Simulation summary

Formula; Symmetry; System; Method; Remark; Result
CaRhBi2; P4/nmm; (101) surface, 8.2 Å film; r2SCAN; -; specific surface energy 0.46 J m⁻²
Ta3Ru; Pm-3n; neutral Ta vacancy defect, Ta-rich environment, 32 atoms per supercell; PET-OMat-S (machine-learned potential); -; energy of formation 2.88 eV
Sr3ZrFe2O9; P-3m1; -; r2SCAN; -; "electronic density of states near the Fermi level (within about 0.4 eV) 0.083 states/eV per atom; spin polarisation near the Fermi level 70.86 %; maximum spin magnetic moment on a single atom 3.360 μB"
Pt8PdAl2; C2/m; (100) facet, 13.3-Å-thick slab; r2SCAN+SOC; -; work function Φ 4.90 eV
Zr3RhPd2Al3; P-62m; (10-10) surface, 12.4 Å film; PBEsol; -; electronic density of states near the Fermi level (within about 0.2 eV) 0.780 states/eV per atom
HfPtSe2Te2; Cm; 2D form, 2L; rVV10; -; electronic density of states near the Fermi level (within about 0.2 eV) 0.204 states/eV per atom
O1-NiO2; -; Ti dopant on a Ni site, sublattice concentration 1/9; LAK; -; "theoretical maximum bandgap in the neighbourhood of the Fermi energy 1.274 eV; theoretical occupied-unoccupied gap 1.274 eV"
SnTe3; P4/nmm; -; HSE06; doubtful: it includes the strain energy of another functional's geometry; heat of formation -0.05 eV atom⁻¹
LaPtAs; P-6m2; Hf dopant on a La site, sublattice concentration 1/12; PBEsol; -; substitution energy 1.69 eV
SnSi3; Imm2; (010) facet, 19.8 Å layer with hydrogen surface passivation; r2SCAN; -; electron affinity χ 3.91 eV
Hf6Zr2N; Fm-3m; (111) facet, 20.6-Å-thick slab; vdW-DF3-opt2; -; work function Φ 4.60 eV
Sc4RhCu2Ga; R-3m; -; PET-OMat-S (machine-learned potential); -; K0 94 GPa
Sn2GeTe4; C2/m; -; HSE06; -; theoretical E_gap 0.00 eV
Y2Hf2N3; C2/m; (010) facet, 6.7-Å-thick slab; r2SCAN; -; specific surface energy 1.99 J m⁻²
In2PAs; R3; Sb dopant on an As site (site 1 of 2), sublattice concentration 1/8; HSE06; -; theoretical occupied-unoccupied gap 0.089 eV
ScAgGa; P-6m2; -; r2SCAN; -; heat of formation -0.48 eV atom⁻¹
AlBAs2; R3m; (11-20) facet, 7.3-Å-thick slab; HISS; -; theoretical E_gap 1.73 eV
CuMnSnSe4; Imma; neutral antisite Sn on the Mn sublattice, 28-atom supercell, elemental reference states; PBEsol; -; energy of formation 0.21 eV
B4PAs2Sb; R3m; Si dopant on a B site (next to 4 As), sublattice concentration 1/16; PBEsol+D3; doubtful: it includes the strain energy of another functional's geometry; substitution energy 1.69 eV
Fe5GaGe2; I4/mmm; -; r2SCAN; -; "electronic density of states near the Fermi level (within about 0.4 eV) 0.775 states/eV per atom; spin polarisation near the Fermi level -50.24 %; maximum spin magnetic moment on a single atom 2.666 μB"
In2Ga3As4Sb; F222; Mg substituting for In, 1 in 6; r2SCAN; -; theoretical occupied-unoccupied gap 0.000 eV
Sc6PdSi2; P31m; As dopant on a Si site, sublattice concentration 1/6; HSE03; doubtful: the cells may differ in a second way, such as a distortion that only some of them made, so their differences needn't come from the stated change; electronic density of states near the Fermi level (within about 0.4 eV) 0.892 states/eV per atom
MnAl2Ga; P42/mnm; -; vdW-DF2; -; magnetization M 0.25 Bohr magnetons per atom
In5S7; C2/m; (110) facet, 7.2-Å-thick slab; r2SCAN+SOC; doubtful: it includes the strain energy of another functional's geometry; specific surface energy 0.45 J m⁻²
NbRh3; Pm-3m; (111) facet, 6.7-Å-thick slab; HSE06; -; work function Φ 5.06 eV
TaRu2Rh; P4/mmm; neutral Ta vacancy defect, 32-atom supercell, elemental reference states; r2SCAN; -; energy of formation 4.91 eV
Ba2ZnO3; C2/c; H dopant on an O site (site 1 of 4), sublattice concentration 1/12; HSE06; doubtful: it includes the strain energy of another functional's geometry; substitution energy 5.19 eV
α-CdP2; -; Li dopant on a Cd site, sublattice concentration 1/8; HSE06; doubtful; "total spin magnetic moment of the cell 0.250 μB; maximum spin magnetic moment on a single atom 0.048 μB"
Sc2HfZn6; P6/mmm; (10-10) facet, 12.9-Å-thick slab; PBEsol; -; specific surface energy 1.67 J m⁻²
V8W; I4/mmm; Cr dopant on a vanadium site (14-fold site), sublattice concentration 1/24; r2SCAN; -; "a 8.998 Å; c-axis lattice parameter 2.995 Å; mean dopant–neighbour distance over the 14 closest atoms 2.740 Å; change in cell volume per atom -0.561 %"
Sr3Nb4O12; Im-3; Hf dopant on a Nb site, sublattice concentration 1/8; optB88-vdW; -; electronic density of states near the Fermi level (within about 0.4 eV) 0.167 states/eV per atom
Ca4GeTe4S; I4; -; PBEsol; -; "optical absorption threshold at 10 per micron 2.472 eV; R(589 nm) 32.72 %; n at 589 nm 3.668; 589 nm extinction coefficient 0.129; n at 193 nm 1.469; 193 nm extinction coefficient 2.148"